Computed values

Q: What does HSE06 give for the vacancy–Mg complex (Vac_Ga–Mg_Ga) in GaN (charge -1, spin 3/2, about C1 symmetry, nucleus: Ga with 4 N at 1.89 to 1.97 Å, 1.89 Å from the atom with the most spin) (remark: the isotropic part lacks core polarization)?
A: The ⁶⁹Ga isotropic hyperfine coupling is -36.0 MHz and the Ga-69 dipolar hyperfine constant A_dip (A∥ = A_iso + 2A_dip) is 0.52 MHz.

Task: estimate the DD-PBE0 on HSE06 geometries result for a Tc substitutional on Ga in monoclinic InGaZnO₄ (P2/m, #10) (Ga and Zn ordered in rows, charge +3, spin 1/2, about Cs symmetry, nucleus: Ga with 4 O at 1.84 to 1.91 Å, 3.3 Å from the atom with the most spin) (remark: the isotropic part lacks core polarization).
Answer: ⁶⁹Ga isotropic hyperfine coupling 29.6 MHz and Ga-69 dipolar hyperfine constant A_dip (A∥ = A_iso + 2A_dip) 2.47 MHz

Task: estimate the HSE06 result for a vacancy of Ga in zinc-blende GaAs (F-43m) (charge 0, spin 3/2, about C3v symmetry, nucleus: Ga with 4 As at 2.45 to 2.46 Å, 6.19 Å from the atom with the most spin, mean of 3 alike) (remark: rough, as it's sensitive to the k-mesh; the isotropic part lacks core polarization).
Answer: ⁶⁹Ga isotropic hyperfine coupling 5.72 MHz and Ga-69 dipolar hyperfine constant A_dip (A∥ = A_iso + 2A_dip) 1.02 MHz

Q: What does r²SCAN on HSE06 geometries give for an interstitial C atom in β-Ga₂O₃ (charge +3, spin 1/2, about Cs symmetry, nucleus: Ga with 4 O at 1.79 to 1.96 Å, 2.68 Å from the atom with the most spin) (remark: this charge is never the stable one; the isotropic part lacks core polarization; in a test radical the isotropic part was over 25% off the all-electron value)?
A: The ⁶⁹Ga isotropic hyperfine coupling is 184 MHz and the Ga-69 dipolar hyperfine constant A_dip (A∥ = A_iso + 2A_dip) is 7.12 MHz.

Task: estimate the HSE06 result for a P vacancy defect in GaP (charge +2, spin 1/2, about C3v symmetry, nucleus: Ga with 3 P at 2.31 Å, 4.32 Å from the atom with the most spin) (remark: this charge is never the stable one; the isotropic part lacks core polarization).
Answer: ⁶⁹Ga isotropic hyperfine coupling 35.0 MHz and Ga-69 dipolar hyperfine constant A_dip (A∥ = A_iso + 2A_dip) 23.5 MHz